First-principles data

r²SCAN run on BaAuP (P-3m1) finished: average DOS within approximately ±0.4 eV of the Fermi level = 0.128 states/eV per atom
r²SCAN run on tetragonal ZrW2MoN2 (P4mm), (110) surface plane, film thickness 6.4 Å finished: surface formation energy = 2.0 J m-2
r²SCAN run on Ti2Pt (I4/mmm), (100) surface, 9.4 Å film finished: average DOS within approximately ±0.2 eV of the Fermi level = 0.795 states/eV per atom
HSE06 run on hexagonal Rb2NaAs (P63/mmc), (10-10) surface plane, film thickness 9.3 Å finished: surface formation energy = 0.3 J m-2
HSE06 run on hexagonal LiBaBi (P63/mmc) finished: calculated smallest direct gap = 1.152 eV
GAM run on trigonal GaTeSiAs (P3m1), 2D slab, 3 layers thick (remark: doubtful) finished: calculated E_gap = 0.6 eV
LDA run on trigonal U2AsN2 (P-3m1), neutral vacancy on the N sublattice, 30-atom host supercell, chemical potentials taken from the elemental phases (remark: doubtful: it includes the strain energy of another functional's geometry) finished: E_form = 4.2 eV
HSE06 run on La3Cu3Bi4 (I-43d), As substituting for Bi, 1 in 16 finished: calculated max. energy gap near E_F = 0.545 eV, calculated HOMO-LUMO gap = 0.545 eV
BEEF-vdW run on MgScGa, (110)-oriented film, thickness ≈ 9 Å, La substituted for the outermost Sc finished: calculated E_gap = 0.0 eV
r2SCAN+SOC run on cubic Hf3Zn3N (Fd-3m), substitutional Se impurity at the N site, 1 out of 4 finished: average DOS within approximately ±0.4 eV of the Fermi level = 0.534 states/eV per atom
r²SCAN run on MnCo3Ga2 (P-3m1), neutral Ga vacancy (site 3 of 3), 36-atom cell (remark: doubtful: the result may have an error that comes from the set-up or the analysis) finished: average nearest-neighbor outward relaxation at the defect site = -0.040 angstrom
r²SCAN run on tetragonal Pt9InSn2 (P4/mmm), neutral vacancy on the Pt sublattice (site 3 of 4), 24 atoms per supercell finished: average DOS within approximately ±0.4 eV of the Fermi level = 0.488 states/eV per atom
PBEsol run on orthorhombic Na3Ca2BiO6 (Fddd), (001) surface plane, film thickness 14.9 Å finished: electron affinity = 2.7 eV
CHGNet 0.3.0 (machine-learned potential) run on Fe2Co2Ni (I4mm), (100) surface, 6.1 Å film finished: surface formation energy = 1.7 J m-2
LDA run on rhombohedral TiMo4 (R-3m), (0001) surface plane, film thickness 13.6 Å finished: workfunction = 3.9 eV
PBEsol run on monoclinic NbPd5 (C2/m) finished: average DOS within approximately ±0.4 eV of the Fermi level = 0.795 states/eV per atom
HSE06 run on rhombohedral SiGe (R3m), neutral Ge on the Si site (site 5 of 8), 48 atoms per supercell finished: calculated max. energy gap near E_F = 1.013 eV, calculated HOMO-LUMO gap = 1.013 eV [observed: Si0.5Ge0.5 (alloy, amorphous): optical gap = 1.45 eV (film, hydrogenated a-Si,Ge:H, about 50 at.% Ge, glow discharge, Tauc plot)]
EV93 run on orthorhombic TiTaMo4 (Cmmm), (010) surface plane, film thickness 19.1 Å finished: workfunction = 3.4 eV
r2SCAN+D3(BJ) run on hexagonal Hf4C2SiGe (P-6m2), (11-20) surface plane, film thickness 4.9 Å finished: surface formation energy = 2.6 J m-2
r²SCAN run on tetragonal CaTi2Ir2 (I4/mmm), (100) surface plane, film thickness 8.4 Å finished: surface formation energy = 1.7 J m-2
r²SCAN run on orthorhombic NbMoAg2Al4 (Pmm2), neutral Mo on the Al site (site 4 of 4), 32 atoms per supercell finished: average DOS within approximately ±0.4 eV of the Fermi level = 0.590 states/eV per atom
rMS-RPBEl run on tetragonal MgPdGa (I4mm) finished: average DOS within approximately ±0.2 eV of the Fermi level = 0.278 states/eV per atom, average band velocity magnitude at E_F = 8.710 10⁵ m/s
PBEsol run on NbNi2Al (P63/mmc), Zn substituting for Al, 1 in 8 finished: substitution energy E_sub = 0.9 eV
r2SCAN+D3(BJ) run on CV2 (Pbcn), (001) surface, 5.0 Å film finished: average DOS within approximately ±0.2 eV of the Fermi level = 0.623 states/eV per atom